TASK predicts that a near-interfacial C_i defect in the SiO2-on-4H-SiC(1-100) structure (0.9 Å into the 4H-SiC from interface 1, bonded to 3 C at charge +2, bonded to 3 C + 1 Si at charge -4) (remark: one site in one model; a metastable level in HSE06; includes a wider rearrangement of the stack; the defect moves or rebonds away from this site; the same calculation in HSE06 missed its lab check) has an ε(0/-1) − E_VBM, 4H-SiC of 2.68 eV.